theta-Al2O3 (C2/m), Si on Al's site next to interstitial H, charge +1, spin 1/2, on the Al site with 4 O at a mean 1.77 Å, about C1 symmetry, nucleus: O with 1 Si at 1.66 Å and 2 Al at 1.91 to 1.96 Å, 2.16 Å from the atom with the most spin
functional: hybrid DFT (HSE06)
remark: this charge is never the stable one
isotropic ¹⁷O HFCC: -53.7 MHz
anisotropic ¹⁷O hyperfine coupling constant b (A∥ = a + 2b): -10.0 MHz
spin-up minus spin-down electron count in the atom's Voronoi cell: 0.057 electrons
integrated s spin density inside the atomic PAW sphere: 0.006 electrons
net p-electron spin within the atom's projector augmented-wave sphere: 0.045 electrons

bare Al(110), recoil ejection of Al from the surface, kick along the outward normal to the Al atom, which has 11 Al-Al bonds to the surface and lies 1.28 Å below the highest atom, 0.90 nm² cell at 0 K
functional: r2SCAN molecular dynamics
remark: this method missed its lab check on differences between elements' cohesive energies; it passes close to another atom; from the kinematics of one elastic head-on hit from behind, so not a sputtering threshold
minimum incident He ion energy to reach the recoil threshold: 11.7 eV
minimum incident Ne ion energy to reach the recoil threshold: 5.38 eV
minimum incident Ar ion energy to reach the recoil threshold: 5.47 eV
minimum incident Kr ion energy to reach the recoil threshold: 7.14 eV
minimum incident Xe ion energy to reach the recoil threshold: 9.31 eV
threshold electron energy for knock-on ejection: 61.1 keV

bare monoclinic HfO2(-111), F atom (in F3S; bonded to S) of reacted SF4 (split into F3S (on Hf and O) and F (on Hf)), coverage 0.76 per nm²
functional: PBEsol ΔSCF on r2SCAN+rVV10 geometries
remark: not checked against measurements; other products may be lower
F 1s core-level shift vs. the mean of the 4 F atoms bonded to S in gas-phase SF<sub>4</sub>: -1.26 eV

α-cristobalite SiO2(101) with 4.9 OCH3 per nm², etch step (*O)3Si(OCH3) + HF(g) + HF(g) → (*O)2SiF(OCH3) + *OH + HF(g) (HF breaking the Si-O back bond, with a second HF as the proton's relay), 1.63 nm² cell
functional: HSE06-D3(BJ)//r2SCAN+rVV10
remark: not checked against measurements
total adsorption energy of the two co-adsorbed reactants (negative for exothermic adsorption): -0.92 eV
overall reaction energy (isolated reactants to isolated products): 0.50 eV
overall reaction energy at the best site identified (reactants and products both separated): -0.26 eV
adsorbed product complex energy with respect to the isolated reactants: 0.14 eV

diamond cubic Si (Fd-3m), S on Si's site next to interstitial Ni, charge +2, atom: S with 1 Ni at 2.16 Å and 3 Si at 2.31 to 2.55 Å, part of the defect
functional: r2SCAN ΔSCF
remark: such values missed their lab check, which had only other elements; one k-point can split like atoms by about 0.3 eV; less sure, as charge may have moved towards the hole
S 2p core-level shift with respect to S_Si in the 0 charge state: 1.03 eV
final-state component of the S 2p CLS (vs. S_Si with q = 0): 0.15 eV

monoclinic (P21/c) ZrO2, clamped to the polar phase's (101) plane at -2% biaxial strain, in its own lowest orientation
functional: DFT (r2SCAN)
remark: not checked against measurements; the monoclinic phase is strongly distorted
energy relative to the polar o-phase (Pca2_1) film: 13.2 meV per formula unit

one adsorbed N atom on the bare (110) surface of RuO<sub>2</sub>
functional: r2SCAN+rVV10
remark: this method missed its lab check on barriers; the adatom is metastable, as it's lower once it enters or rearranges the surface; the slab's magnetism may be an artefact
minimum activation energy for surface diffusion by hopping: 1.592 eV
E<sub>a</sub> for hopping along the second-fastest diffusion direction: 1.689 eV

C (Fd-3m), Os on a lattice site, charge -1, spin 1/2, about C3v symmetry, nucleus: C with 4 C at 1.54 to 1.56 Å, 3.08 Å from the atom with the most spin, mean of 3 alike
functional: hybrid DFT (HSE06)
¹³C hyperfine tensor eigenvalue with the smallest absolute value: 12.9 MHz
middle principal component of the carbon-13 HFC tensor (ordered by magnitude): 12.9 MHz
¹³C hyperfine tensor eigenvalue with the largest absolute value: 14.6 MHz
core polarisation term of the ¹³C isotropic HFCC: 0.12 MHz

wurtzite ZnO with Be on 8.33% of the cation sites, (0001) film at +3% biaxial strain, one quasi-random Zn44Be4O48 cell, single domain
functional: r2SCAN+rVV10
remark: not checked against measurements
stress-form piezoelectric constant (e33): 1.81 C m⁻²
stress-form piezoelectric constant (e31): -0.42 C m⁻²
stress-form piezoelectric constant (e15): -0.38 C m⁻²
piezoelectric stress constant e<sub>31</sub>,f of a clamped thin film: -1.55 C m⁻²

reaction Ru(C2H5)Cp(CO)2* → Ru(C2H5)(CO)2* + (Cp)* on Ru(10-11)
functional: optB88-vdW//rev-vdW-DF2
remark: this method puts whole depositions too far uphill
surface reaction energy ΔE, each adsorbate in its own cell: -1.42 eV

InGaZnO4 (P2/m), Zn on Ga's site next to a vacancy of Ga, with its cations ordered, net spin 4 μB at charge +2 and 3 μB at charge +1
functional: HISS
remark: the same atoms are lower as another defect; such values missed their lab check
E<sub>rel</sub> (q = +2, from the q = +1 geometry): 1.02 eV
electron–phonon coupling strength (Huang–Rhys factor) in charge state +2, from the geometry of charge state +1: 43
accepting-mode phonon energy ħΩ for charge state +2, along the +2/+1 configuration coordinate: 20 meV
E<sub>rel</sub> (q = +1, from the q = +2 geometry): 1.52 eV
electron–phonon coupling strength (Huang–Rhys factor) in charge state +1, from the geometry of charge state +2: 48
accepting-mode phonon energy ħΩ for charge state +1, along the +2/+1 configuration coordinate: 29 meV

(2×1)-reconstructed Si<sub>0.5</sub>Ge<sub>0.5</sub>(100) surface with every dimer atom capped by a single Cl, one impact of a neutral 15 eV Ar atom, incident along the normal, aimed at a point 0.1 Å from the highest Si atom, on a line that passes 0.64 Å from Cl 1.9 Å above the top and 0.10 Å from Si at the top, slab at 0 K, at the moment of the greatest force on the projectile
functional: DFT (r2SCAN)
remark: not checked against measurements; one trajectory, not a mean
PE vs. resting slab + distant projectile: 7.25 eV

[ScCl<sub>2</sub>(OH)(H<sub>2</sub>O)<sub>3</sub>] in aqueous solution, octahedral, singlet
functional: B3LYP-D4/C-PCM with 12 explicit outer waters
remark: a species may have a lower form
av. Sc–Cl bond distance: 2.486 angstrom
d<sub>avg</sub>(Sc–OH): 2.009 angstrom
average Sc–OH₂ bond length: 2.216 angstrom
number of H-bonds donated to outer-shell waters: 7
number of HOH···solute hydrogen bonds from the outer waters: 5

zircon (ZrSiO<sub>4</sub>), Si-site P paired with an O vacancy, charge 0, spin 1/2, about Cs symmetry, nucleus: O with 1 Si at 1.63 Å and 2 Zr at 2.16 to 2.19 Å, 2.16 Å from the atom with the most spin
functional: hybrid DFT (HSE06)
net p-electron spin within the atom's projector augmented-wave sphere: -0.009 electrons

α-quartz GeO2 (P3121), Al on Ge's site, charge +1, spin 1, about C2 symmetry, nucleus: O with 2 Ge at 1.72 to 1.76 Å, 2.74 Å from the atom with the most spin, mean of 2 alike
functional: r2SCAN on HSE06 geometries
¹⁷O quadrupole coupling constant: -7.00 MHz
spin-up minus spin-down electron count in the atom's Voronoi cell: 0.062 electrons

wurtzite AlN (P63mc), C on N's site next to a vacancy of Al, net spin 1 μB at charge +1 and 0 μB at charge 0, in a metastable form at charge +1
functional: HISS
remark: it has rearranged away from the named sites; one charge is never the lowest (negative U); the same atoms are lower as another defect; such values missed their lab check
FWHM at 0 K of the luminescence from electron capture by a centre of charge +1: 0.60 eV
photoluminescence linewidth at 0 K for recombination of a valence-band hole with the defect in charge state 0: 0.50 eV

SiH2I adsorbed on Si-terminated Mo3Si(110) precovered with 7.4 Br per nm², 1.35 nm² cell
functional: rev-vdW-DF2
remark: the layer rearranges into a higher form than its reference, and a lower one may exist
minimum Si-Si bond length between adsorbate and surface: 2.31 angstrom
nearest surface Mo distance from adsorbate Si: 2.76 angstrom
nearest surface Mo distance from adsorbate H: 1.89 angstrom
longest Si-H bond length in the adsorbate: 1.62 angstrom
intra-adsorbate Si–I bond length: 2.45 angstrom

amorphous In-Ga-Zn oxide (In:Ga:Zn = 1:3:6), O atom (of those within 4 Å) whose 1s level changes most at an O vacancy (charge +2)
functional: LAK ΔSCF on r2SCAN geometries
remark: not checked against measurements; a learned potential made the glass; some sites aren't minima in HSE06; most sites include a lasting rearrangement of the glass
site-to-site variation (1σ) in the O 1s core-level shift across 37 sites: 0.54 eV

titanium nitride (Ti<sub>2</sub>N) (P4<sub>2</sub>/mnm), anti-rutile-type structure, in tension along [001], other stresses relaxed
functional: DFT (r2SCAN)
remark: not checked against measurements
critical engineering strain ε<sub>c</sub> at peak tensile stress: 27.5 %

zinc-blende GaAs (F-43m), N on As's site next to S on As's site, charge +1, Cs symmetry, atom: the defect's S, with 4 Ga as neighbours
functional: DFT (r2SCAN)
remark: the cell may be too small
largest wavenumber from the one-atom partial Hessian (rest of the lattice frozen): 246 cm^-1
middle principal Einstein frequency of the atom with the rest of the lattice held fixed: 237 cm^-1
Einstein wavenumber along the softest principal axis (all other atoms fixed): 197 cm^-1

CF<sub>3</sub>C(O)O* dissociation to CF<sub>2</sub>C(O)O* + F* on F/Ir(111) with an initial coverage of 7.8 F atoms/nm², 1.03 nm² cell
functional: optB88-vdW//rev-vdW-DF2
remark: the same calculation in rev-vdW-DF2 missed its lab check on clean surfaces' barriers
intrinsic activation energy of the surface step, from the adsorbed reactant: 1.29 eV
reverse barrier height, E<sub>b</sub>,rev, from products at infinite separation on the surface: 0.33 eV
transition-state destabilisation relative to the clean surface, both energies referenced to the gas (positive = less stable): -0.33 eV

reaction Mo((CH3)3CN)2Cl2* + B* → Mo((CH3)3CN)2Cl* + BCl* on Mo(110) precovered with 24.0 B per nm², 1.75 nm² cell
functional: rev-vdW-DF2
remark: this method missed its lab check on clean surfaces' barriers; an adsorbed state may be short-lived; the barrier may be far too high, as the path may not begin at the reactant's lowest pose; the search may have missed a lower arrangement of the layer
energy barrier measured from the isolated adsorbed reactants: 3.08 eV

amorphous SiO<sub>2</sub> with an orthorhombic Hf<sub>0.5</sub>Zr<sub>0.5</sub>O<sub>2</sub>(100) overlayer, Hf atom (bonded to 6 O at 2.03 to 2.58 Å and 1 N at 2.14 Å; bonded to the added N; 0.8 Å into the orthorhombic Hf0.5Zr0.5O2 from the interface) at an O vacancy with added N (charge +1; 0.6 Å into the orthorhombic Hf0.5Zr0.5O2 from the interface) in a stack
functional: r2SCAN ΔSCF on HSE06 geometries
remark: atoms' shifts narrowly missed their lab check; one small model of the interface; the alloy is an ordered stand-in; includes a wider rearrangement of the stack; the frozen core made Hf's shifts 21% too large in test molecules
ΔE<sub>B</sub>(Hf 4f) relative to the mean defect-free o-Hf<sub>0.5</sub>Zr<sub>0.5</sub>O<sub>2</sub> line: 0.23 eV

amorphous In-Zn oxide (In:Zn = 2:1), O atom (bonded to 3 In; 1.84 Å from the defect) at an O vacancy holding two H (charge +2; as one H on metal and a hydroxyl; the missing O was bonded to 4 In; nearest metals In at 2.1 Å, In at 2.3 Å, In at 2.3 Å, In at 2.7 Å and Zn at 3.7 Å)
functional: LAK on r2SCAN geometries
remark: such values missed their lab check; a learned potential made the glass
C_Q (e²qQ/h) of ¹⁷O: 4.35 MHz

bare β-Si<sub>3</sub>N<sub>4</sub> (0001) surface, Pt atom (bonded to 5 C, and to N of the surface) of intact adsorbed Pt(MeCp)Me3, coverage 0.67 per nm²
functional: PBEsol ΔSCF on r2SCAN+rVV10 geometries
remark: not checked against measurements; the surface is metastable, as it has a lower form; partly dissociated, with a bond stretched by over 18%; at best metastable, as a reacted form is lower; less sure for a transition metal in a compound
core-level Pt 4f7/2 binding-energy shift (relative to Pt bonded to 8 C in gaseous Pt(MeCp)Me3): 0.55 eV

GaSb (F-43m) with Sn on 6.25% of the Ga sites (1.1×10²¹ cm⁻³), periodic array of neutral dopants, at the undoped r2SCAN+rVV10 lattice, no spin-orbit coupling
functional: HSE06 on r2SCAN geometries
remark: this method missed its lab check
absorption-edge blueshift of the pristine host in the rigid-band approximation (RBA) at equivalent electron doping: 0.681 eV
optical effective mass for the same electron doping modeled by a rigid Fermi-level shift in the undoped host: 0.203 m_e
unscreened plasma energy E<sub>p</sub> for an equal density of conduction electrons in the frozen band structure of the undoped crystal: 2.73 eV

AbBcBbA BcCaCcB to AbBcBbA CaAbAaC sliding transition of a parallel WSi<sub>2</sub>N<sub>4</sub> bilayer, at +4% biaxial strain, sites lettered from the bottom, anions in capitals
functional: optB86b-vdW
remark: the same calculation in r2SCAN+rVV10 missed its lab check
domain wall width w<sub>shear</sub> (FK model): 6.20 nm

4H-SiC, Si-site Re, 4H polytype, hexagonal (h) Si site, charge +1, 2 unpaired electrons, no free-carrier scattering, 1e20 defects/cm³, averaged over directions
functional: PBEsol (partly with r2SCAN force constants) + T-matrix and Boltzmann transport
remark: the same calculation in r2SCAN missed its lab check on dopants that give free carriers; the defect's scattering is probably a little low; leaves out scattering by the defect's spin or reorientation; from a small supercell, whose images affect the defect strongly
relative decrease in lattice thermal conductivity κ<sub>L</sub> at 300 K: 70 %
additional thermal resistivity at 300 K: 5.6 m K/kW

the second intermediate in the aqueous cleavage of the Ge-O bond of GeF3-OSi(OH)3 (a cluster model of a silicate of Ge) by F⁻, 3 further explicit waters, etchant at 1 mol/L, associative path; at this point: adduct
functional: ωB97M-V/SMD//B3LYP-D4
Wiberg bond order (WBO) of the germanium–oxygen bond to the leaving group: 0.61
IAO atomic charge at the Ge centre: 1.85 e
net atomic charge of the leaving O from IAO population analysis: -1.01 e

Ru-Al compound RuAl (Pm-3m), atomic H_ads on the (110) face, unreconstructed, with the step along [1-11], on the vicinal (5 4 -1) surface with terraces 10.9 Å wide, one H per 10.3 Å of step, with H in the terrace's middle, bonded to 2 Ru of the terrace
functional: r2SCAN+rVV10 on rescaled PBEsol geometries
remark: not checked against measurements; run without spin, though a magnetic state may lie lower
E − E(most stable terrace site): 0.01 eV

Sn diffusion in Rh (bulk)
functional: DFT (r2SCAN)
remark: this method missed its lab check
Arrhenius activation energy for diffusion, including any point-defect formation term: 3.42 eV

amorphous In-Ga-Zn-O (In:Ga:Zn = 3:2:1), O atom (bonded to 2 In and 1 Ga; 3.04 Å from the defect) at interstitial H (charge -1; as a hydroxyl; nearest metals Ga at 2.6 Å, Ga at 2.6 Å, In at 2.6 Å, Ga at 2.6 Å and In at 2.7 Å)
functional: DFT (r2SCAN)
remark: such values missed their lab check; a learned potential made the glass; it may ionize in a larger cell; metals trap two of the electrons, and in HSE06 such forms are almost never as stable as charge +1
C_Q (e²qQ/h) of ¹⁷O: 4.94 MHz
EFG asymmetry parameter η: 0.25